Calculated properties

| Compound | Space group | Case | Theory | Remark | Result |
|---|---|---|---|---|---|
| hydroxylated α-Al₂O₃(0001) slab carrying 15.3 bridging OH groups per square nanometer of surface | - | C atom (in a molecule with no bond to the surface; bonded to 3 H and C; one of 6 alike) of intact adsorbed Mo(NtBu)2(NMe2)2, θ = 0.73 nm⁻² | r2SCAN ΔSCF on r2SCAN+rVV10 geometries | not checked against measurements | core-level C 1s binding-energy shift (relative to C bonded to 3 H and C in gaseous Mo(NtBu)2(NMe2)2) -0.75 eV; initial-state part of the C 1s shift (relative to C bonded to 3 H and C in gaseous Mo(NtBu)2(NMe2)2) 0.01 eV; final-state (screening) part of the C 1s shift (relative to C bonded to 3 H and C in gaseous Mo(NtBu)2(NMe2)2) -0.76 eV |
| low-cristobalite SiO₂ (101) facet terminated by single silanols at 4.9/nm² | - | C atom (in C6H18N3Ta; bonded to 3 H and N; one of 6 alike) of the adsorbed product of the step O-Ta(NMe2)4* + H → O-Ta(NMe2)3* + HNMe2 (earlier: Ta(NMe2)5 binds at O-H and loses NMe2 as HNMe2), θ = 0.61 nm⁻² | PBEsol ΔSCF on r2SCAN+rVV10 geometries | not checked against measurements; the product may have lower forms | core-level C 1s binding-energy shift (relative to C bonded to 3 H and N in gaseous Ta(NMe2)5) 0.39 eV |
| bare Si(100), with buckled dimers (p(2×2)) | - | C atom (bonded to 3 H and C; one of 6 alike) of intact adsorbed SiH2(NHtBu)2, coverage 0.42 per nm² | PBEsol ΔSCF on r2SCAN+rVV10 geometries | not checked against measurements; at best metastable, as a reacted form is lower | core-level C 1s binding-energy shift (relative to C bonded to 3 H and C in gaseous SiH2(NHtBu)2) -0.62 eV |
| InGaZnO₄ (amorphous, 6.9 surface OH per nm²) | - | C atom (bonded to 3 H and C; one of 6 alike) of intact adsorbed SiH2(NHtBu)2, θ = 0.43 nm⁻² | r2SCAN ΔSCF on r2SCAN+rVV10 geometries | not checked against measurements; one small patch, and a learned potential made the glass; the surface is metastable, as it has a lower form; a bond of the surface opens | core-level C 1s binding-energy shift (relative to C bonded to 3 H and C in gaseous SiH2(NHtBu)2) -0.50 eV; initial-state part of the C 1s shift (relative to C bonded to 3 H and C in gaseous SiH2(NHtBu)2) 0.04 eV; final-state (screening) part of the C 1s shift (relative to C bonded to 3 H and C in gaseous SiH2(NHtBu)2) -0.54 eV |
| hydroxylated hexagonal La₂O₃(0001) with a surface OH concentration of 10.0 × 10¹⁴ cm⁻² | - | C atom (in C9H24HfN3; bonded to 3 H and C; one of 3 alike) of the adsorbed product of the step O-H* + Hf(NEtMe)4 → O-Hf(NEtMe)3* + HNEtMe, θ = 0.83 nm⁻² | PBEsol ΔSCF on r2SCAN+rVV10 geometries | not checked against measurements; one of several forms of this termination; the surface is metastable, as it has a lower form; the product may have lower forms; a little less sure, as it converged slowly | core-level C 1s binding-energy shift (relative to C bonded to 3 H and C in gaseous Hf(NEtMe)4) -1.30 eV |
| bare (0001)-oriented cobalt surface | - | C atom (in C2H5; bonded to 2 H and C, and to 3 Co of the surface) of the adsorbed product of the step ZnEt2 → ZnEt* + Et*, θ = 1.19 nm⁻² | r2SCAN ΔSCF on r2SCAN+rVV10 geometries | not checked against measurements; the product may have lower forms | core-level C 1s binding-energy shift (relative to C bonded to 3 H and C in gaseous ZnEt2, after adding the adsorbate-free surface's work function) -1.31 eV; initial-state part of the C 1s shift (relative to C bonded to 3 H and C in gaseous ZnEt2, after adding the adsorbate-free surface's work function) 2.31 eV; final-state (screening) part of the C 1s shift (relative to C bonded to 3 H and C in gaseous ZnEt2, after adding the adsorbate-free surface's work function) -3.62 eV |
| hydroxylated wurtzite ZnO(0001) surface with 5.6 OH per nm² in bridge sites | - | C atom (in C8H21N2Sn; bonded to 3 C and Sn) of the adsorbed product of the step O-H* + Sn(tBu)(NMe2)3 → O-Sn(tBu)(NMe2)2* + HNMe2, θ = 0.92 nm⁻² | HSE06 ΔSCF on r2SCAN+rVV10 geometries | not checked against measurements; the slab has an unscreened polarization field; the product may have lower forms | core-level C 1s binding-energy shift (relative to C bonded to 3 C and Sn in gaseous Sn(tBu)(NMe2)3) -2.15 eV |
| C | Fd-3m | Pt on C's site, charge 0, atom: C with 4 C at 1.53 to 1.59 Å, 2.7 Å from the defect | PBEsol ΔSCF on r2SCAN geometries | such values missed their lab check; the ground state's spin is unsure; one k-point can split like atoms by about 0.3 eV | core-level C 1s binding-energy shift (relative to the perfect crystal) 0.22 eV |
| SiO₂ on (11̄00) 4H-SiC | - | C atom (bonded to 3 Si at 1.78 to 1.79 Å; 3.4 Å from the defect's centre; 1.2 Å into the 4H-SiC from the interface) at interstitial C (charge -1; spin moment 1 μB; 1.2 Å into the amorphous SiO2 from the interface) in a stack | PBEsol ΔSCF on HSE06 geometries | atoms' shifts narrowly missed their lab check; one small model of the interface; the mean of any spin-split line | core-level C 1s binding-energy shift (relative to the mean line inside the 4H-SiC without the defect) -2.14 eV |
| bare monoclinic HfO2(001) | - | C atom (bonded to 3 H and N; C-N 1.46 Å; one of 2 alike) of intact adsorbed SiMe2(NMe2)2, coverage 0.95 per nm² | r2SCAN ΔSCF on r2SCAN+rVV10 geometries | not checked against measurements; the surface is metastable, as it has a lower form; a bond of the surface opens | core-level C 1s binding-energy shift (relative to C bonded to 3 H and N in gaseous SiMe2(NMe2)2) 0.23 eV; initial-state part of the C 1s shift (relative to C bonded to 3 H and N in gaseous SiMe2(NMe2)2) 1.12 eV; final-state (screening) part of the C 1s shift (relative to C bonded to 3 H and N in gaseous SiMe2(NMe2)2) -0.89 eV |
| bare (111)-oriented iridium surface | - | C atom (bonded to 3 H and C; one of 4 alike) of intact adsorbed Hf(NEtMe)4, θ = 0.63 nm⁻² | r2SCAN ΔSCF on r2SCAN+rVV10 geometries | not checked against measurements; the hole is probably overscreened in this small cell; a charge-transfer final state, so the main line may lie higher | core-level C 1s binding-energy shift (relative to C bonded to 3 H and C in gaseous Hf(NEtMe)4, after adding the adsorbate-free surface's work function) 0.45 eV; final-state (screening) part of the C 1s shift (relative to C bonded to 3 H and C in gaseous Hf(NEtMe)4, after adding the adsorbate-free surface's work function) -1.18 eV |
| bare (110)-oriented molybdenum surface | - | C atom (bonded to 2 H, N and C; one of 2 alike) of intact adsorbed SiH3(NEt2), θ = 0.89 nm⁻² | RPBE ΔSCF on r2SCAN+rVV10 geometries | not checked against measurements; at best metastable, as a reacted form is lower | core-level C 1s binding-energy shift (relative to C bonded to 2 H, N and C in gaseous SiH3(NEt2), after adding the adsorbate-free surface's work function) -1.37 eV |
| bare TiN(100) | - | C atom (in CH3; bonded to 3 H, and to Ti of the surface) of the adsorbed product of the step InMe3 → InMe2* + Me*, coverage 0.86 per nm² | RPBE ΔSCF on r2SCAN+rVV10 geometries | not checked against measurements; the product may have lower forms | core-level C 1s binding-energy shift (relative to C bonded to 3 H and In in gaseous InMe3, after adding the adsorbate-free surface's work function) -3.76 eV |
| bare Cu(111) | - | C atom (in CH3Al; bonded to 3 H and Al) of the adsorbed product of the step AlMe2* → AlMe* + Me* (earlier: AlMe3 monomer dissociates at its bond to Me), coverage 1.14 per nm² | RPBE ΔSCF on r2SCAN+rVV10 geometries | not checked against measurements; the product may have lower forms; the hole is probably overscreened in this small cell | core-level C 1s binding-energy shift (relative to C bonded to 3 H and Al in gaseous AlMe3, after adding the adsorbate-free surface's work function) -0.90 eV |
| bare (110)-oriented tungsten surface | - | C atom (bonded to 2 H, C and Al, and to W of the surface; C-C 1.53 Å, C-Al 1.99 Å, C-surface W 2.77 Å; one of 2 alike) of intact adsorbed AlEt3, θ = 0.88 nm⁻² | r2SCAN ΔSCF on r2SCAN+rVV10 geometries | not checked against measurements; at best metastable, as a reacted form is lower | core-level C 1s binding-energy shift (relative to C bonded to 2 H, C and Al in gaseous AlEt3, after adding the adsorbate-free surface's work function) -0.92 eV; initial-state part of the C 1s shift (relative to C bonded to 2 H, C and Al in gaseous AlEt3, after adding the adsorbate-free surface's work function) 1.70 eV; final-state (screening) part of the C 1s shift (relative to C bonded to 2 H, C and Al in gaseous AlEt3, after adding the adsorbate-free surface's work function) -2.62 eV |
| bare β-Si3N4(10-10) | - | C atom (bonded to O, and to 2 N of the surface) of intact adsorbed CO, coverage 0.76 per nm² | PBEsol ΔSCF on r2SCAN+rVV10 geometries | not checked against measurements; a bond of the surface opens; less sure, as electrons probably drifted into a level that the hole pulls down | core-level C 1s binding-energy shift (relative to C bonded to O in gaseous CO) -2.83 eV |
| AlN(0001), with three F for every four top Al atoms | - | C atom (bonded to 2 O and C) of intact adsorbed acetic acid, coverage 1.00 per nm² | PBEsol ΔSCF on r2SCAN+rVV10 geometries | not checked against measurements; the slab has an unscreened polarization field; a bond of the surface opens; less sure, as electrons probably drifted into a level that the hole pulls down | core-level C 1s binding-energy shift (relative to C bonded to 2 O and C in gaseous AcOH) 1.18 eV |
| bare (0001)-oriented ruthenium surface | - | C atom (in C7H9; bonded to 3 H and C) of the adsorbed product of the step Ru(EtCp)2 → Ru(EtCp)* + EtCp*, θ = 0.99 nm⁻² | PBEsol ΔSCF on r2SCAN+rVV10 geometries | not checked against measurements; the product may have lower forms | core-level C 1s binding-energy shift (relative to C bonded to 3 H and C in gaseous Ru(EtCp)2, after adding the adsorbate-free surface's work function) -0.24 eV |
| clean RuAl(110) | - | C atom (bonded to H and 2 C, and to Ru and Al of the surface) of intact adsorbed CoCp2, θ = 1.00 nm⁻² | RPBE ΔSCF on r2SCAN+rVV10 geometries | not checked against measurements; partly dissociated, with a bond stretched by over 18%; may be in another magnetic state; at best metastable, as a reacted form is lower | core-level C 1s binding-energy shift (relative to C bonded to 4 H in gaseous CH4, after adding the adsorbate-free surface's work function) -2.15 eV |
| hydroxylated monoclinic ZrO2(-111), with 4.5 bridging OH per nm² | - | C atom (in C7H10NZr; bonded to 2 H, N and Zr) of the adsorbed product of the step O-Zr(C5H5)(NMe2)2* → O-Zr(C5H5)(NMeCH2)* + HNMe2 (earlier: ZrCp(NMe2)3 binds at O-H and loses NMe2 as HNMe2), coverage 0.75 per nm² | HSE06 ΔSCF on r2SCAN+rVV10 geometries | not checked against measurements; the product may have lower forms | core-level C 1s binding-energy shift (relative to C bonded to 3 H and N in gaseous ZrCp(NMe2)3) -2.75 eV |
| bare 4H-polytype SiC(112̄0) | - | C atom (in C2H6Ga; bonded to 3 H and Ga; one of 2 alike) of reacted GaMe3 (split into C2H6Ga (on C) and CH3 (on Si)), θ = 0.93 nm⁻² | PBEsol ΔSCF on r2SCAN+rVV10 geometries | not checked against measurements; other products may be lower | core-level C 1s binding-energy shift (relative to C bonded to 3 H and Ga in gaseous GaMe3) -0.61 eV |